Formula	Symmetry	System	Method	Remark	Result
Al5Cu2	I4/mmm	(110) face, d_slab = 9.9 Å	GAM	-	electron work function 4.31 eV
AsCuLi2	P-3m1	Zn(Li) center, site fraction 1/36	DFT (LDA)	-	mean density of states in a window of roughly ±0.4 eV centred on E_F 0.079 states/eV per atom
Pb5SSe2Te2	Imm2	-	GFN1-xTB (tight binding)	doubtful: the cell and its end members may not have kept one structure	Pb5SSe4–Pb5STe4 mixing energy (Immm endmembers as reference) 18.15 meV/atom
RuPtNi2Al4	P4/mmm	Cu substituting for Pt, 1 in 4	PET-OMat-S (machine-learned potential)	-	substitution energy 1.71 eV
Ge3SSeSnTe2	P1	-	DFT-r2SCAN	-	Hill shear modulus 18.87 GPa; E_VRH 47.24 GPa; frequency of the highest optical mode at Γ in the computed cell 226.8 cm^-1; ν_H 0.252; longitudinal wave velocity of the polycrystalline aggregate 3.224 km/s; shear sound speed (polycrystalline) 1.857 km/s
AuC2Nb4Si	P-6m2	(11-20) face, d_slab = 7.9 Å	DFT-HSE06	-	mean density of states in a window of roughly ±0.2 eV centred on E_F 0.379 states/eV per atom
Si2Ta	P3_112	Sb(Ta) center, site fraction 1/9	DFT-PBEsol	-	mean density of states in a window of roughly ±0.4 eV centred on E_F 0.316 states/eV per atom
Au2Br8Cl4Cu2K3Rb	P-4m2	-	r²SCANh	doubtful: it includes the strain energy of another functional's geometry	Rb2CuAuCl2Br4–K2CuAuCl2Br4 mixing energy (I4/mmm endmembers as reference) -0.054 meV/atom
Cl4Cs2Mg	I4/mmm	(100) face, d_slab = 12.6 Å	DFT-r2SCAN	-	electron affinity 1.13 eV
K3O9ScTa2	P-3m1	W(Ta) center, dopant: W, 16.7%	mBEEF	-	mean density of states in a window of roughly ±0.4 eV centred on E_F 0.520 states/eV per atom
Au5Cu6Zn	Immm	(001) face, d_slab = 5.9 Å	vdW-DF2	doubtful: it includes the strain energy of another functional's geometry	surface energy 0.59 J m-2
BaNi2Si	Pmmn	(100) face, d_slab = 10.0 Å	DFT-HSE06	doubtful: it includes the strain energy of another functional's geometry	surface energy 1.05 J m-2
BaCaO6SrTc	I-4	-	MS1	-	mean density of states in a window of roughly ±0.4 eV centred on E_F 0.560 states/eV per atom
Ag3Au4Sn2	C2/m	(001) face, d_slab = 17.1 Å	DFT-PBEsol	-	surface energy 1.00 J m-2
RuSnTiV	F-43m	(110) face, d_slab = 6.7 Å	r²SCAN+D3(BJ)	-	calculated bandgap energy 0.00 eV
Ge4NiPt4Ru	Amm2	neutral V(Ge) center (next to 2 Ni, 4 Pt and 2 Ru), calculated in a cell of 30 atoms	DFT-r2SCAN	-	mean radial displacement of the defect's first coordination shell (positive outward) -0.015 angstrom; maximum host-atom displacement 0.145 angstrom
Mg2ScPd2	P-3m1	Zn substituting for Mg, 1 in 12	DFT-PBEsol	-	substitution energy 0.21 eV
Al4Co2NbRu3	P4mm	neutral V(Ru) center (next to 8 Al, 1 Co and 5 Ru), calculated in a cell of 40 atoms	DFT-r2SCAN	-	mean radial displacement of the defect's first coordination shell (positive outward) -0.003 angstrom; maximum host-atom displacement 0.021 angstrom
CuRh5	P4/mmm	-	MS-PBEl	doubtful: it includes the strain energy of another functional's geometry	heat of formation 0.04 eV atom⁻¹
MnCoSn4	I422	-	DFT-r2SCAN	doubtful	volume 19.7 Å³ per atom
CaLa2Zn	Immm	(001) face, d_slab = 12.3 Å	DFT-r2SCAN	-	surface energy 0.98 J m-2
PdV2	P4/nmm	-	DFT-HSE06	-	mean density of states in a window of roughly ±0.4 eV centred on E_F 0.644 states/eV per atom
AlAs4In3	P3m1	-	DFT-HSE06	-	calculated bandgap energy 0.82 eV
C8MoSi5W2	R3m	-	PET-OMAD-S (machine-learned potential)	-	bulk modulus 219 GPa
MoRh2Zn	P4/mmm	(110) face, d_slab = 5.9 Å	r²SCAN+rVV10	doubtful: it includes the strain energy of another functional's geometry	surface energy 2.83 J m-2
Ag7In6	R-3m	neutral V(Ag) center (6-fold site), 26-atom simulation cell, Ag-rich chemical potentials	r²SCAN+SOC	doubtful: it includes the strain energy of another functional's geometry	defect formation enthalpy ΔH_f 0.53 eV
CoPdZn6	P4/mmm	Au(Pd) center, site fraction 1/4	DFT-r2SCAN	-	cell length a 3.744 angstrom; cell parameter along the c axis 7.572 angstrom; average bond length at the dopant site (12 nearest neighbors) 2.733 angstrom; atomic volume change ΔΩ/Ω_0 0.942 %
InN7Sc6SiY	P1	distant dopant pair	PET-OMat-S (machine-learned potential)	-	binding energy E_b of the defect pair (negative for attraction) -1.957 eV
Cl3RbSr	Pnma	-	PET-OMat-S (machine-learned potential)	-	lowest zone-centre optic mode frequency (negative when imaginary) 24.83 cm^-1
CoPtRuV	Pmmm	-	DFT-HSE06	-	mean density of states in a window of roughly ±0.4 eV centred on E_F 0.381 states/eV per atom
MgCu2SnTe4	I-42m	Hf substituting for Sn, 1 in 4	DFT-HSE06	-	substitution energy -1.08 eV
AuMg4PdPt2	R-3m	neutral V(Au) center, calculated in a cell of 32 atoms	rev-vdW-DF2	-	mean density of states in a window of roughly ±0.4 eV centred on E_F 0.340 states/eV per atom